Relaxed structures from a DFT study of randomly placed Nb atoms on Ti sites in TiSi2 (Fddd); 2.9 per 100 lattice sites, or 9% of the Ti sites

They can include metastable forms, forms that only their symmetry keeps from distorting, and reference structures, such as a clean host or a free molecule. Many lattices were held, and may come from another functional. Learned potentials proposed many of the starting structures, and made any amorphous part.

A periodic cell (6 Nb, 140 Si and 64 Ti atoms), relaxed in PBEsol with the lattice free:
210
Lattice="-4.7673 -12.278 4.2518 4.7715 4.0976 12.7743 -11.9229 8.1892 4.2579" pbc="T T T"
Si -1.171 -3.394 2.129
Nb -3.573 -2.041 2.122
Si -1.172 -0.692 2.127
Si -3.574 0.731 2.127
Ti -4.766 -8.183 4.25
Si -7.174 -1.317 4.233
Si -4.788 -10.928 4.253
Si -2.384 -6.835 4.254
Si -4.769 -5.436 4.253
Ti -7.15 -4.096 4.254
Ti -2.384 -4.093 4.253
Si -4.77 -2.812 4.254
Si -2.364 -1.313 4.277
Ti -4.769 -0.002 4.255
Ti -0.001 -0.001 4.264
Si -7.154 1.345 4.254
Si -2.383 1.343 4.258
Si -9.537 2.746 4.253
Si -4.766 2.757 4.256
Ti -7.154 4.092 4.254
Si -9.54 5.416 4.256
Ti -5.964 -10.223 6.38
Si -8.343 -8.879 6.381
Si -3.579 -8.89 6.385
Si -10.727 -7.487 6.38
Si -5.96 -7.488 6.381
Ti -8.346 -6.141 6.384
Ti -3.578 -6.146 6.383
Si -10.731 -4.819 6.382
Si -5.959 -4.823 6.385
Si -1.182 -4.799 6.38
Si -8.344 -3.403 6.382
Si -3.553 -3.39 6.387
Nb -10.73 -2.041 6.383
Nb -5.958 -2.038 6.389
Ti -1.183 -2.042 6.391
Si -13.134 -0.692 6.381
Si -8.344 -0.681 6.381
Si -3.561 -0.689 6.387
Si -10.732 0.733 6.38
Si -5.955 0.738 6.384
Si -1.186 0.717 6.388
Ti -13.114 2.05 6.388
Ti 1.193 2.048 6.387
Ti -8.344 2.057 6.386
Ti -3.577 2.055 6.386
Si -10.726 3.399 6.386
Si -5.959 3.404 6.384
Si -1.196 3.387 6.389
Si -8.343 4.802 6.387
Si -3.574 4.803 6.389
Ti -10.724 6.145 6.387
Ti -5.958 6.139 6.39
Si -8.327 7.453 6.411
Si -4.768 -9.525 8.51
Ti -7.15 -8.185 8.511
Ti -2.385 -8.181 8.512
Si -9.532 -6.849 8.513
Si -4.77 -6.843 8.514
Si -11.903 -5.443 8.512
Si -7.153 -5.435 8.516
Si -2.408 -5.399 8.494
Nb -14.31 -4.093 8.512
Ti -9.538 -4.093 8.51
Ti -4.774 -4.085 8.511
Ti 0 -4.088 8.511
Si -11.922 -2.77 8.536
Si -7.173 -2.781 8.535
Si -2.384 -2.745 8.516
Si -14.304 -1.319 8.513
Si -9.505 -1.31 8.529
Si -4.745 -1.312 8.537
Si 0.002 -1.335 8.516
Ti -11.921 0.007 8.508
Ti -7.143 0 8.508
Ti -2.379 0.004 8.514
Si -9.538 1.348 8.513
Si -4.765 1.348 8.517
Si 0.001 1.347 8.515
Si -11.922 2.762 8.512
Si -7.149 2.759 8.513
Si -2.385 2.755 8.514
Si 2.382 2.752 8.517
Ti -9.538 4.095 8.513
Ti -4.768 4.094 8.515
Ti -0.003 4.094 8.518
Si -11.924 5.438 8.517
Si -7.152 5.435 8.517
Si -2.385 5.438 8.517
Si -9.546 6.846 8.522
Si -3.595 -7.485 10.638
Ti -5.963 -6.138 10.644
Nb -1.192 -6.134 10.644
Si -8.345 -4.802 10.642
Si -3.596 -4.787 10.645
Si -10.722 -3.391 10.645
Si -5.957 -3.38 10.645
Si -1.188 -3.362 10.643
Ti -13.122 -2.044 10.645
Ti 1.194 -2.043 10.641
Si -10.756 -0.729 10.625
Si -5.963 -0.696 10.645
Si -1.191 -0.691 10.643
Si -13.119 0.711 10.637
Si -8.319 0.745 10.622
Si -3.575 0.713 10.641
Si 1.189 0.708 10.638
Ti -1.193 2.05 10.638
Ti -10.724 2.056 10.639
Ti -5.956 2.057 10.643
Si -8.341 3.397 10.638
Si -3.574 3.396 10.641
Si 1.197 3.394 10.642
Si -10.725 4.81 10.641
Si -5.957 4.802 10.644
Si -1.192 4.807 10.643
Ti -8.343 6.144 10.643
Ti -3.575 6.147 10.646
Si -10.731 7.487 10.649
Si -5.959 7.482 10.647
Si -8.345 8.886 10.648
Si -15.517 -3.349 10.66
Ti -8.348 -2.039 10.655
Ti -3.573 -2.043 10.651
Si -11.921 1.331 12.747
Si -0.019 2.783 12.748
Si -2.407 -6.87 12.79
Si -9.536 -5.443 12.77
Si -4.768 -5.434 12.771
Si 0.023 -5.399 12.791
Ti -11.917 -4.088 12.775
Ti -7.152 -4.09 12.768
Ti -2.381 -4.091 12.769
Si -14.307 -2.754 12.774
Si -9.535 -2.769 12.777
Si -4.762 -2.753 12.775
Si 0.003 -2.746 12.771
Si -11.939 -1.346 12.773
Si -7.127 -1.347 12.772
Si -2.379 -1.333 12.771
Nb -9.532 0.002 12.767
Ti -4.76 0.006 12.769
Ti 0.005 0.006 12.772
Si -2.383 1.348 12.766
Si 2.405 1.311 12.75
Si -7.129 1.357 12.769
Si -9.535 2.779 12.767
Si -4.762 2.763 12.765
Ti -7.153 4.1 12.772
Ti -2.386 4.1 12.77
Ti 2.379 4.092 12.773
Si -4.769 5.439 12.772
Si -0.001 5.439 12.774
Si -9.537 5.45 12.77
Si -7.151 6.848 12.772
Si -2.382 6.846 12.774
Ti -9.537 8.193 12.774
Ti -4.767 8.186 12.773
Si -7.155 9.525 12.774
Si -1.185 -7.474 14.9
Ti -3.575 -6.128 14.903
Si -5.96 -4.792 14.899
Si -1.196 -4.792 14.901
Si -8.34 -3.385 14.901
Si -3.574 -3.379 14.898
Si 1.194 -3.385 14.897
Ti -10.728 -2.041 14.902
Ti -5.956 -2.046 14.899
Ti -1.19 -2.042 14.899
Si -13.116 -0.717 14.899
Si -8.317 -0.732 14.916
Si -3.578 -0.706 14.898
Si 1.196 -0.719 14.899
Si -10.728 0.729 14.918
Si -5.961 0.711 14.894
Si -1.214 0.704 14.894
Ti -8.342 2.048 14.894
Ti -3.578 2.054 14.889
Si -10.71 3.406 14.899
Si -5.952 3.397 14.895
Si -1.202 3.405 14.896
Si -8.339 4.813 14.898
Si -3.578 4.815 14.898
Ti -5.958 6.151 14.899
Ti -1.189 6.15 14.904
Si -8.342 7.489 14.899
Si -3.575 7.486 14.9
Si -5.959 8.896 14.899
Ti -8.345 10.239 14.897
Si -2.385 -5.425 17.028
Ti -4.766 -4.09 17.026
Si -7.147 -2.754 17.027
Si -2.382 -2.746 17.026
Si -9.533 -1.34 17.026
Si -4.762 -1.339 17.024
Ti -11.927 0.007 17.025
Ti -7.143 0.008 17.027
Si -4.743 1.32 17.008
Si -9.534 1.357 17.027
Si -7.168 2.791 17.005
Ti -9.535 4.111 17.026
Ti -4.768 4.1 17.027
Si -7.151 5.444 17.027
Si -9.532 6.85 17.026
Ti -7.148 8.187 17.029
Si -7.172 10.932 17.032
Si -10.75 -0.731 19.137
Si -8.341 0.73 19.136
Ti -8.343 -2.04 19.154
Ti -10.727 2.05 19.162

A periodic cell (6 Nb, 140 Si and 64 Ti atoms), relaxed in PBEsol with the lattice free:
210
Lattice="-11.9178 -4.092 -0.0049 2.3906 -12.2866 8.5204 -2.3794 8.1869 12.7711" pbc="T T T"
Ti -10.724 -6.134 2.129
Si -8.34 -4.792 2.125
Si -10.724 -3.38 2.124
Si -5.956 -3.383 2.127
Si -1.171 -3.36 2.105
Ti -8.34 -2.044 2.125
Ti -3.573 -2.047 2.127
Si -5.956 -0.703 2.123
Si -1.19 -0.701 2.127
Si -11.912 -1.341 4.249
Nb -9.525 -8.193 4.252
Ti -4.757 -8.194 4.262
Si -2.384 -6.877 4.26
Si -7.13 -6.844 4.262
Si 0.007 -5.459 4.257
Si -9.527 -5.406 4.256
Si -4.781 -5.438 4.262
Ti -11.916 -4.09 4.252
Ti -7.152 -4.092 4.257
Nb -2.385 -4.093 4.255
Si -9.53 -2.743 4.254
Si -4.786 -2.743 4.254
Si -0.002 -2.737 4.257
Si -7.151 -1.335 4.254
Si -2.389 -1.314 4.258
Ti -4.765 0.003 4.254
Si -2.386 1.349 4.253
Si -8.334 -11.579 6.389
Ti -10.718 -10.238 6.385
Ti -5.954 -10.236 6.394
Ti -1.184 -10.24 6.395
Si -8.316 -8.921 6.408
Si -3.576 -8.897 6.395
Si 1.199 -8.901 6.391
Si -5.955 -7.482 6.39
Si -1.186 -7.488 6.393
Si -10.721 -7.423 6.387
Ti -8.338 -6.137 6.383
Ti -3.573 -6.141 6.387
Si -1.186 -4.861 6.39
Si -10.719 -4.795 6.382
Si -5.953 -4.797 6.386
Si -8.335 -3.383 6.385
Si -3.594 -3.36 6.407
Ti -10.726 -2.044 6.381
Ti -5.959 -2.042 6.385
Ti -1.192 -2.045 6.387
Si -8.335 -0.703 6.378
Si -3.576 -0.702 6.386
Si -10.705 0.736 6.356
Si -5.959 0.71 6.381
Si -1.193 0.709 6.383
Ti -3.578 2.045 6.381
Si -1.212 3.359 6.361
Si -9.528 -15.039 8.517
Si -7.146 -13.625 8.519
Si -2.378 -13.624 8.518
Ti -9.529 -12.289 8.516
Ti -4.76 -12.287 8.517
Ti 0.008 -12.284 8.519
Si -7.139 -10.951 8.52
Si -2.378 -10.946 8.521
Si -9.515 -9.541 8.518
Si -4.764 -9.531 8.522
Si 0.005 -9.543 8.523
Ti -7.139 -8.187 8.523
Ti -2.378 -8.196 8.522
Si -4.765 -6.858 8.518
Si 0.008 -6.878 8.522
Si -9.501 -6.841 8.521
Si -11.915 -5.42 8.516
Si -7.142 -5.429 8.516
Si -2.405 -5.448 8.524
Ti -9.529 -4.092 8.514
Ti -4.767 -4.099 8.522
Nb 0.006 -4.098 8.53
Si -11.915 -2.766 8.508
Si -7.14 -2.759 8.513
Si -2.393 -2.748 8.517
Si -9.509 -1.35 8.506
Si -4.769 -1.336 8.514
Nb -11.914 -0.001 8.507
Ti -7.141 -0.004 8.512
Ti -2.377 -0.001 8.516
Si -9.491 1.323 8.491
Si -4.771 1.335 8.51
Si -2.403 2.743 8.514
Si -7.143 2.756 8.509
Ti -4.768 4.093 8.512
Si -8.332 -12.989 10.64
Si -5.948 -11.577 10.646
Si -1.186 -11.577 10.644
Ti -8.332 -10.24 10.645
Ti -3.568 -10.238 10.646
Ti 1.2 -10.238 10.649
Si -5.949 -8.897 10.645
Si -1.185 -8.899 10.647
Si -8.334 -7.485 10.65
Si -3.569 -7.485 10.647
Si 1.202 -7.489 10.649
Ti -10.722 -6.143 10.641
Ti -5.954 -6.144 10.643
Ti -1.184 -6.143 10.645
Si -8.335 -4.803 10.643
Si -3.569 -4.803 10.647
Si -10.721 -3.397 10.643
Si -5.957 -3.39 10.644
Ti -8.339 -2.054 10.638
Ti -3.572 -2.043 10.64
Si -5.946 -0.709 10.639
Si -1.189 -0.707 10.647
Si -8.318 0.699 10.64
Si -3.574 0.707 10.641
Ti -5.952 2.05 10.639
Ti -1.187 2.046 10.64
Nb -10.723 2.05 10.639
Si -8.317 3.398 10.636
Si -3.577 3.384 10.639
Si -5.95 4.808 10.639
Ti -3.579 6.143 10.643
Si -10.695 -8.924 10.668
Si -1.21 -3.363 10.672
Si -10.699 -0.751 10.654
Si -13.146 0.728 10.652
Si -7.166 -1.317 12.75
Ti -7.139 -12.289 12.769
Si -9.529 -10.945 12.767
Si -4.757 -10.945 12.772
Si -7.141 -9.531 12.77
Si -2.378 -9.532 12.775
Ti -9.524 -8.187 12.778
Ti -4.758 -8.191 12.774
Ti 0.005 -8.191 12.772
Si -7.141 -6.853 12.773
Si -2.378 -6.855 12.774
Si -9.528 -5.437 12.771
Si -4.762 -5.441 12.774
Si -0.001 -5.439 12.778
Ti -11.911 -4.1 12.771
Ti -7.142 -4.098 12.774
Ti -2.376 -4.105 12.779
Si -9.526 -2.762 12.771
Si -4.739 -2.787 12.753
Si 0.01 -2.759 12.778
Si -11.912 -1.349 12.768
Si -2.381 -1.346 12.775
Ti -9.528 0.002 12.768
Ti -4.763 -0.007 12.773
Si -11.936 1.314 12.787
Si -7.146 1.34 12.769
Si -2.381 1.329 12.769
Si -9.506 2.785 12.79
Si -4.762 2.75 12.768
Ti -11.912 4.095 12.767
Ti -7.146 4.1 12.765
Ti -2.383 4.085 12.767
Si -9.53 5.438 12.767
Si -4.768 5.434 12.767
Si -2.383 6.85 12.773
Ti -10.718 -10.243 14.894
Ti -5.945 -10.231 14.895
Si -8.324 -8.894 14.895
Si -3.562 -8.898 14.9
Si -10.72 -7.482 14.9
Si -5.947 -7.492 14.903
Si -1.186 -7.487 14.901
Ti -8.333 -6.145 14.896
Ti -3.567 -6.146 14.904
Si -10.721 -4.809 14.897
Si -5.948 -4.825 14.901
Si -1.179 -4.81 14.904
Si -8.354 -3.399 14.898
Si -3.549 -3.4 14.906
Nb -5.954 -2.05 14.9
Ti -1.182 -2.051 14.901
Ti -10.725 -2.049 14.898
Si -13.123 -0.736 14.874
Si -8.351 -0.701 14.901
Si -3.549 -0.702 14.899
Si -10.696 0.738 14.88
Si -5.955 0.722 14.898
Si -1.182 0.703 14.901
Ti -8.334 2.045 14.903
Ti -3.575 2.045 14.898
Si -5.974 3.37 14.876
Si -9.547 -9.486 17.01
Ti -7.144 -8.191 17.034
Si -4.757 -6.854 17.032
Si -9.528 -6.841 17.027
Si -0.013 -6.842 17.029
Si -11.913 -5.45 17.03
Si -7.144 -5.439 17.031
Si -2.38 -5.436 17.035
Ti -9.529 -4.105 17.028
Ti -4.76 -4.097 17.032
Ti 0.006 -4.096 17.031
Si -11.904 -2.785 17.028
Si -2.375 -2.76 17.032
Si -9.507 -1.356 17.028
Ti -2.372 -0.009 17.033
Si -7.159 -2.79 17.053
Si -4.74 -1.329 17.054
Si -10.736 -8.886 19.16
Si -8.332 -7.462 19.161
Ti -10.715 -6.142 19.16
Ti -5.949 -6.145 19.158
Si -8.332 -4.794 19.159
Si -3.563 -4.806 19.161
Si -5.942 -3.392 19.165
Si -1.184 -3.389 19.163

A periodic cell (6 Nb, 140 Si and 64 Ti atoms), relaxed in PBEsol with the lattice free:
210
Lattice="-11.9168 -0.0027 -4.2527 -2.3892 -12.2909 8.514 -2.386 8.1935 12.7711" pbc="T T T"
Ti -10.728 -2.049 -2.127
Si -8.341 -0.712 -2.126
Si -10.726 0.703 -2.124
Si -11.896 -5.408 0.025
Ti -9.533 -4.091 0.003
Si -11.916 -2.757 0.006
Si -7.151 -2.759 0.002
Si -9.535 -1.354 0.003
Si -4.771 -1.346 0.003
Ti -11.918 -0.004 0.007
Ti -7.152 -0.005 0.002
Ti -2.384 0 0.001
Si -9.535 1.313 0.005
Si -13.107 -7.489 2.136
Ti -10.725 -6.152 2.139
Si -13.115 -4.801 2.133
Si -8.341 -4.8 2.13
Si -10.726 -3.385 2.131
Si -5.965 -3.385 2.13
Ti -8.342 -2.05 2.131
Ti -13.112 -2.049 2.133
Ti -3.577 -2.05 2.132
Si -10.725 -0.708 2.132
Si -5.96 -0.707 2.131
Si -1.192 -0.697 2.129
Si -13.109 0.707 2.133
Si -8.342 0.704 2.133
Si -3.576 0.696 2.131
Ti -10.725 2.047 2.132
Ti -5.956 2.039 2.13
Si -13.108 3.387 2.135
Si -11.934 -9.549 4.259
Nb -9.534 -8.198 4.255
Si -11.944 -6.845 4.259
Si -7.134 -6.845 4.26
Si -9.536 -5.415 4.258
Si -4.77 -5.432 4.26
Ti -11.92 -4.094 4.255
Ti -7.153 -4.093 4.262
Ti -2.383 -4.097 4.256
Si -4.771 -2.754 4.26
Si -9.536 -2.746 4.259
Si -11.918 -1.342 4.256
Si -7.155 -1.342 4.259
Si -2.387 -1.341 4.259
Ti -9.536 -0.002 4.261
Ti -4.771 0.001 4.259
Si -11.919 1.333 4.259
Si -7.152 1.336 4.26
Si -2.389 1.333 4.259
Si -9.543 2.749 4.265
Si -4.772 2.75 4.261
Ti -11.922 4.091 4.267
Ti -7.152 4.095 4.268
Si -8.346 -11.587 6.39
Ti -10.731 -10.244 6.389
Ti -5.965 -10.247 6.394
Si -13.131 -8.934 6.37
Si -8.326 -8.93 6.409
Si -3.586 -8.904 6.392
Si -5.969 -7.486 6.386
Si -10.732 -7.426 6.387
Ti -13.112 -6.148 6.391
Ti -8.349 -6.149 6.381
Ti -3.58 -6.138 6.387
Si -10.729 -4.8 6.388
Si -5.959 -4.8 6.386
Si -13.109 -3.385 6.384
Si -8.349 -3.385 6.386
Si -3.579 -3.382 6.385
Ti -10.731 -2.052 6.386
Ti -5.962 -2.047 6.385
Si -13.105 -0.706 6.382
Si -8.347 -0.705 6.384
Si -3.577 -0.706 6.382
Si -10.729 0.707 6.386
Si -5.962 0.707 6.383
Ti -8.344 2.045 6.387
Ti -3.576 2.043 6.388
Ti -13.106 2.053 6.382
Si -10.724 3.39 6.389
Si -5.96 3.385 6.39
Si -13.109 4.807 6.391
Si -8.343 4.802 6.392
Ti -10.728 6.142 6.389
Si -7.152 -10.962 8.517
Si -2.393 -10.956 8.517
Si -14.329 -9.55 8.523
Si -9.526 -9.55 8.519
Si -4.773 -9.541 8.518
Nb -11.925 -8.199 8.523
Ti -7.148 -8.19 8.523
Ti -2.391 -8.194 8.507
Si -4.751 -6.884 8.495
Si -14.323 -6.847 8.52
Si -9.517 -6.844 8.521
Si -11.923 -5.419 8.517
Si -7.173 -5.407 8.495
Si -2.391 -5.435 8.514
Ti -14.3 -4.097 8.514
Ti -9.54 -4.09 8.517
Ti -4.772 -4.1 8.514
Si -11.916 -2.751 8.518
Si -7.159 -2.757 8.508
Si -2.385 -2.76 8.51
Si -14.28 -1.357 8.511
Si -9.54 -1.341 8.513
Si -4.765 -1.343 8.504
Ti -11.915 -0.003 8.514
Ti -7.158 0.002 8.506
Ti -2.383 -0.003 8.507
Si -14.263 1.32 8.498
Si -9.541 1.339 8.512
Si -4.776 1.341 8.507
Si -11.915 2.756 8.516
Si -7.158 2.755 8.515
Si -2.386 2.754 8.511
Ti -14.305 4.095 8.521
Ti -9.538 4.096 8.517
Ti -4.771 4.1 8.514
Si -11.919 5.433 8.517
Si -7.156 5.432 8.517
Si -2.384 5.434 8.521
Si -14.304 6.849 8.518
Si -9.537 6.839 8.519
Ti -3.584 -10.25 10.645
Si -5.964 -8.924 10.646
Si -8.368 -7.499 10.648
Si -3.561 -7.499 10.644
Ti -10.738 -6.152 10.645
Nb -5.966 -6.149 10.644
Si -13.111 -4.809 10.649
Si -8.37 -4.798 10.648
Si -3.559 -4.797 10.638
Si -10.737 -3.386 10.645
Si -5.97 -3.373 10.637
Ti -8.352 -2.056 10.639
Ti -3.581 -2.041 10.635
Si -10.725 -0.711 10.641
Si -5.982 -0.724 10.613
Si -13.087 0.7 10.646
Si -8.351 0.711 10.636
Si -3.558 0.74 10.613
Ti -10.724 2.045 10.645
Ti -5.962 2.041 10.637
Si -13.09 3.399 10.645
Si -8.344 3.39 10.642
Si -3.57 3.397 10.636
Si -10.723 4.808 10.646
Si -5.963 4.807 10.641
Ti -8.344 6.142 10.645
Ti -3.577 6.141 10.643
Si -5.961 7.484 10.646
Si -10.715 -8.935 10.671
Si -13.136 -7.46 10.672
Ti -13.11 -2.057 10.651
Si -4.792 2.802 12.748
Ti -4.779 -8.192 12.772
Si -11.918 -6.857 12.779
Si -7.177 -6.889 12.796
Si -14.308 -5.443 12.78
Si -9.542 -5.443 12.775
Si -4.755 -5.422 12.792
Ti -11.922 -4.099 12.775
Ti -7.151 -4.099 12.774
Si -14.303 -2.764 12.781
Si -9.544 -2.765 12.773
Si -4.75 -2.802 12.751
Si -11.917 -1.345 12.772
Si -7.195 -1.322 12.751
Ti -14.305 0.01 12.775
Ti -9.542 0 12.766
Nb -4.771 0 12.765
Si -11.922 1.342 12.774
Si -7.179 1.353 12.765
Si -9.542 2.761 12.772
Ti -7.156 4.102 12.769
Si -4.772 5.448 12.771
Si -5.96 -7.501 14.906
Ti -8.352 -6.148 14.907
Ti -3.583 -6.15 14.91
Si -15.498 -4.809 14.906
Si -10.739 -4.813 14.904
Si -5.971 -4.827 14.908
Si -13.114 -3.394 14.904
Si -8.371 -3.398 14.9
Si -3.559 -3.408 14.904
Ti -15.499 -2.061 14.911
Nb -5.965 -2.051 14.902
Ti -10.738 -2.05 14.904
Si -13.133 -0.74 14.88
Si -8.372 -0.699 14.903
Si -3.541 -0.743 14.916
Si -10.71 0.741 14.882
Si -6.004 0.746 14.916
Ti -8.35 2.055 14.903
Nb -3.58 2.05 14.899
Si -5.983 3.411 14.901
Si -3.578 4.829 14.9
Si -7.161 -5.447 17.035
Ti -14.308 -4.103 17.033
Ti -9.544 -4.106 17.031
Ti -4.776 -4.096 17.03
Si -11.922 -2.783 17.032
Si -9.522 -1.357 17.032
Ti -7.155 -0.01 17.034
Si -7.176 -2.795 17.054
Si -4.757 -1.32 17.055
Si -4.789 1.315 17.053
Si -5.961 -3.395 19.161
